When aqueous-phase Hf–O bond scission via O-attack of NH2OH on the HfO2 model cluster Hf(OH)3-OHf(OH)3 (pathway other than the lowest located, new ligand first coordinates at the metal center, 3 additional waters treated explicitly, 1 molar etchant) is calculated with LC-ωPBE-D3(BJ)/SMD//B3LYP-D4 (remark: this method missed its lab check; the metal has fewer neighbors than in many solids, so may react far more easily than its film; the metal may hold too few waters; ωB97M-V's barriers on metals are below measured ones; forms with a further bridge, which can be much lower, were left out), the Gibbs free energy barrier at 25 °C (largest rise from the reactants or any preceding minimum) is 74.8 kJ mol⁻¹.
When the HF-assisted oxidation by H2O2 in water of the Ge-Si bond in a GeH2(SiH3)-SiH3 cluster representing SiGe (3 more explicit waters, c(etchant) = 1 mol/L, etchant preassembled, oxidation in one step) is calculated with r2SCAN-D4/SMD//B3LYP-D4 (remark: this method missed its lab check; ωB97M-V's barriers for Ge and SiGe are far above those from measured etch rates), the Gibbs free energy barrier at 25 °C (largest rise from the reactants or any preceding minimum) is 86.3 kJ mol⁻¹ and the log10 of the Eyring rate constant per bond (s⁻¹) at 25 °C and 1 M preassociated etchant is -2.3.
When the aqueous cleavage of the Ga-O bond of Ga(OH)2(H2O)-OIn(OH)2(H2O) (a cluster model of an oxide of In, Ga, Zn or Sn, such as IGZO or ITO) by HF2⁻ (3 additional explicit H₂O, etchant at 1 mol L⁻¹, path starting with binding of the new group at the metal center) is calculated with ωB97M-V/C-PCM//B3LYP-D4 (remark: this method missed its lab check; rough, as its top isn't a saddle; the metal has fewer neighbors than in many solids, so may react far more easily than its film; the metal may hold too few waters; ωB97M-V's barriers on metals are below measured ones; forms with a further bridge, which can be much lower, were left out), the Gibbs free energy barrier at 25 °C (largest rise from the reactants or any preceding minimum) is 12.5 kJ mol⁻¹ and the log₁₀(k_TST/s⁻¹) per bond (25 °C, [etchant] = 1 M) is 10.6.
When the oxidation of the Ge–Sn bond in the GeSn cluster model GeF3-SnH3 by H2O2 in aqueous solution (extra explicit H2O: 3, etchant: 1 mol/L, reaction type: multistep oxidation) is calculated with ωB97M-V/SMD//B3LYP-D4 (remark: this method missed its lab check), the Gibbs free energy of activation ΔG‡ at 25 °C for the greatest climb from the reactants or any previously reached minimum (whether or not on the path) is 95.8 kJ mol⁻¹, the log₁₀(k_TST/s⁻¹) per bond (25 °C, [etchant] = 1 M) is -4.0 and the log10 k_Eyring (second order, per bond, k in L mol⁻¹ s⁻¹, dilute limit, 25 °C) is -4.0.
We ran DLPNO-CCSD(T)/CBS//B3LYP-D4 plus ωB97M-V/SMD solvation on neutral Si–N hydrolysis of Si(OH)3-NH2 (Si3N4 cluster model) in water (associative route in pure H₂O, 2 explicit waters in addition to the reactants) (remark: this method missed its lab check; ωB97M-V's Si-N barriers are far below those from measured etch rates) and found that its Gibbs free energy barrier at 25 °C (largest rise from the reactants or any preceding minimum) is 68.1 kJ mol⁻¹ and its log10 k (Eyring, per bond, k in s⁻¹, 25 °C, pure water) is 0.9.
We ran r2SCAN-D4/SMD//B3LYP-D4 on the aqueous oxidation of the Si-H bond of Si(SiH3)(PH2)(OH)-H (a cluster model of silicon with phosphorus) by peracetic acid (3 additional H2O treated explicitly, etchant at 1 mol dm⁻³, oxidation in one elementary step as an alternative to the lowest route found) (remark: this method missed its lab check) and found that its Gibbs free energy barrier at 25 °C (largest rise from the reactants or any preceding minimum) is 66.8 kJ mol⁻¹.
We ran ωB97M-V/SMD//B3LYP-D4 on rupture of the silicon–carbon bond of the low-k organosilicate model compound Si(OSiH3)(OH)2-CH3 by the HF2⁻ anion in an aqueous medium (1 M etchant, 3 more waters treated explicitly, associative channel, distinct from the lowest-lying path found) (remark: this method missed its lab check) and found that its Gibbs free energy barrier at 25 °C (largest rise from the reactants or any preceding minimum) is 159.2 kJ mol⁻¹.
We ran PBE0-D3(BJ)/SMD//B3LYP-D4 on the oxidation of the Si–H bond in SiH3-H by peracetic acid in aqueous solution (concerted oxidation with 3 additional explicit waters, etchant concentration 1 mol L⁻¹) (remark: this method missed its lab check) and found that its Gibbs free energy barrier at 25 °C (largest rise from the reactants or any preceding minimum) is 118.4 kJ mol⁻¹ and its log₁₀(k_TST/s⁻¹) per bond (25 °C, [etchant] = 1 M) is -8.0.
When the aqueous cleavage of the Si-O bond of Si(SiH3)3-OH (a cluster model of silicon) by HF2⁻ (3 additional explicit waters, etchant concentration 1 mol/L, direct mechanism with no adduct formation, alternative to the lowest-energy path located) is calculated with PBE0-D3(BJ)/SMD//B3LYP-D4 (remark: this method missed its lab check), the Gibbs free energy barrier at 25 °C (largest rise from the reactants or any preceding minimum) is 64.8 kJ mol⁻¹.
When the aqueous cleavage of the Si-C bond of Si(OH)3-CH=CH2 (a cluster model of a low-k film, as made or after a plasma) by water (in pure water, 3 extra waters treated explicitly, direct reaction without adduct formation, not the most favorable pathway found) is calculated with DLPNO-CCSD(T)/CBS//B3LYP-D4 plus ωB97M-V/SMD solvation (remark: this method missed its lab check), the Gibbs free energy barrier at 25 °C (largest rise from the reactants or any preceding minimum) is 186.0 kJ mol⁻¹.
When the aqueous cleavage of the Si-Sb bond of SiH2(OH)-SbH2 (a cluster model of antimony-doped silicon) by OH⁻ (plus 3 explicit H2O, etchant conc. 1 M, proceeding associatively) is calculated with r2SCAN-D4/SMD//B3LYP-D4 (remark: this method missed its lab check), the Gibbs free energy barrier at 25 °C (largest rise from the reactants or any preceding minimum) is 53.5 kJ mol⁻¹ and the log₁₀(k_TST/s⁻¹) per bond (25 °C, [etchant] = 1 M) is 3.4.
When Si-F bond cleavage in Si(SiH3)3-F (cluster model of halogen-etched Si) by aqueous OH⁻ (plus 4 explicit H2O, etchant conc. 1 M, proceeding associatively) is calculated with LC-ωPBE-D3(BJ)/SMD//B3LYP-D4 (remark: this method missed its lab check), the Gibbs free energy barrier at 25 °C (largest rise from the reactants or any preceding minimum) is 16.0 kJ mol⁻¹ and the log₁₀(k_TST/s⁻¹) per bond (25 °C, [etchant] = 1 M) is 10.0.
We ran LC-ωPBE-D3(BJ)/SMD//B3LYP-D4 on the Si-O hydrolysis step in acidic wet etching of low-k OSG (modeled by the Si(CH3)(OH)2-OSi(OH)3 cluster) with aqueous H3O⁺ (3 additional explicit waters, etchant concentration 1 mol/L, direct mechanism with no adduct formation, alternative to the lowest-energy path located) (remark: this method missed its lab check; probably too high, as the hydronium must stay beside the bond) and found that its Gibbs free energy barrier at 25 °C (largest rise from the reactants or any preceding minimum) is 99.2 kJ mol⁻¹.
When the aqueous cleavage of the Si-F bond of SiH3-F by OH⁻ (3 further explicit waters, etchant at 1 mol/L, associative path) is calculated with ωB97M-V/SMD//B3LYP-D4 (remark: this method missed its lab check; rough, as its top isn't a saddle), the Gibbs free energy barrier at 25 °C (largest rise from the reactants or any preceding minimum) is 30.9 kJ mol⁻¹ and the log₁₀(k_TST/s⁻¹) per bond (25 °C, [etchant] = 1 M) is 7.4.
When the aqueous cleavage of the Si-N bond of Si(NH2)2F-NHSiH3 (a cluster model of silicon nitride) by H2F3⁻ (3 further explicit waters, etchant at 1 mol/L, associative path) is calculated with PBE0-D3(BJ)/SMD//B3LYP-D4 (remark: this method missed its lab check; probably overstates the barrier, as another protonated group would leave first; ωB97M-V's Si-N barriers are far below those from measured etch rates), the Gibbs free energy barrier at 25 °C (largest rise from the reactants or any preceding minimum) is 42.8 kJ mol⁻¹ and the log₁₀(k_TST/s⁻¹) per bond (25 °C, [etchant] = 1 M) is 5.3.
When the aqueous cleavage of the Si-C bond of Si(OH)3-C≡CH (a cluster model of a low-k film, as made or after a plasma) by acid hydrolysis with H3O⁺ (1 M etchant, 3 more waters treated explicitly, associative channel, distinct from the lowest-lying path found) is calculated with r2SCAN-D4/SMD//B3LYP-D4 (remark: this method missed its lab check; probably too high, as the hydronium must stay beside the bond), the Gibbs free energy barrier at 25 °C (largest rise from the reactants or any preceding minimum) is 130.9 kJ mol⁻¹.